Calculated properties

bare Pd(111) surface, surface Pd atom (bonded to H and 9 Pd, and to Si of the adsorbate; 0.1 Å above the adsorbate-free surface's top heavy atom; one of 3 alike) beside reacted SiH3(NiPr2) (split into C6H14NSi (on Pd) and 3 × H (on Pd)), coverage 0.95 per nm² by r2SCAN+rVV10 (remark: other products may be lower) → length of the Pd–H bond 1.84 Å, smallest bond length d(Pd–Pd) 2.74 Å, Pd-Pd bond length (max) 2.83 Å, r(Pd_surf–Si_ads) 2.25 Å